Computed values

tetragonal Hf-Mo-Ru compound Hf2MoRu [P4/mmm] by PBEsol+DMFT -> maximum long-time d-shell magnetic moment in the paramagnetic phase 0.197 Bohr magnetons, largest instantaneous d-shell magnetic moment 1.773 Bohr magnetons, quasiparticle mass enhancement 1.108
tetragonal Cu-Zn-In compound Cu14ZnIn [P4/mmm], Va_Cu^{0} (site 5 of 5), supercell size: 32 atoms, reference: pure elements by r2SCAN-L (remark: doubtful: it includes the strain energy of another functional's geometry) -> formation energy E_f 0.74 eV
MgLaSn2 [I-42m], Y substituting for La (12-fold site), 1 in 8 by GGA-PBEsol -> substitution energy 0.14 eV
triclinic TlBi2Cl7 (thallium bismuth chloride) [P-1], Va_Tl^{0}, 40-atom simulation cell by mBEEF -> total magnetization of the cell 1.005 Bohr magnetons, largest on-site spin moment 0.342 Bohr magnetons
monoclinic B2Ba2O6Sr [C2/m] by WC (remark: doubtful: it includes the strain energy of another functional's geometry) -> formation energy -2.87 eV/atom
trigonal Cd3HgS2Te2 (11-20) [P3m1], 10.9 Å thick layer by HSE06 -> valence band maximum below the vacuum level 5.68 eV
triclinic H2InO5P (001) [P-1], 13.0 Å thick layer by r²SCAN -> surface energy per unit area 0.41 J/m^2
tetragonal Ni-Au-Zn compound Ni3AuZn2 (110) [P4/mmm], 5.9 Å thick layer by optPBE-vdW -> DOS near E_F (about ±0.2 eV) 0.683 states/eV per atom
rhombohedral Fe-Co-Ni compound FeCoNi3 (11-20) [R3m], 7.4 Å thick layer by LDA (remark: doubtful: it includes the strain energy of another functional's geometry) -> surface energy per unit area 3.38 J/m^2
Na3MoCl6 [P-31c] by GGA-PBEsol -> largest on-site spin moment 2.152 Bohr magnetons
WMoSSe3 [R3m], F substituting for S, 1 in 4 by PBE0 (remark: doubtful) -> total magnetization of the cell 1 Bohr magnetons, largest on-site spin moment 0.432 Bohr magnetons
tetragonal Nb3Te2 (niobium telluride) [I4/mmm], I_Te, site fraction 1/10 by LDA -> DOS near E_F (about ±0.4 eV) 0.582 states/eV per atom
tetragonal La-Y-Ga compound La4YGa5 (101) [P4/mmm], 7.2 Å thick layer by LDA -> work function Φ 3.53 eV
orthorhombic V-Pd compound V4Pd (100) [Fmmm], 9.2 Å thick layer by HSE06 -> work function Φ 3.78 eV
CoRuNi2Si2 [Pmn21] by r²SCAN -> formation energy -0.47 eV/atom
orthorhombic Au-Ag-In-Sn compound Au5Ag3In6Sn2 [Pmm2], Sn_In^{0} (site 1 of 4), supercell size: 32 atoms, reference: pure elements by r²SCAN -> formation energy E_f 0.21 eV
rhombohedral RbTlS (rubidium thallium sulfide) [R3m], Ra_Rb, site fraction 1/12 by r²SCAN -> calculated largest spacing between adjacent energy levels near the Fermi level 1.315 eV, calculated HOMO-LUMO energy gap ΔE_HL 0.338 eV
D022 VAl3 [I4/mmm], Rh substituting for V, 1 in 9 by r²SCAN -> lattice parameter a 3.760 Å, c 8.179 Å, average bond length at the dopant site (12 nearest neighbors) 2.742 Å, ΔV_atom/V_atom 0.069 %
orthorhombic BCU [Cmcm], Va_B^{0}, supercell size: 24 atoms, reference: pure elements by PET-MAD-S 1.6 (machine-learned potential) -> formation energy E_f 2.55 eV
tetragonal Ta-Nb-W compound Ta2NbW5 [I4/mmm] by rev-vdW-DF2 (remark: doubtful: it includes the strain energy of another functional's geometry) -> formation energy -0.09 eV/atom
cubic Mg3InO (magnesium indium oxide) [Pm-3m] by HSE12s -> calculated band gap 0.00 eV
rhombohedral Cd6MgSe6Te [R3m] by HISS -> calculated largest spacing between adjacent energy levels near the Fermi level 1.751 eV, calculated HOMO-LUMO energy gap ΔE_HL 1.751 eV
trigonal N2STh2 (11-20) [P-3m1], 8.0 Å thick layer by GGA-PBEsol -> surface energy per unit area 1.32 J/m^2
Ti5In2Sb [I4/mmm], (100) surface, 8.3 Å film by HSE12s -> DOS near E_F (about ±0.2 eV) 0.608 states/eV per atom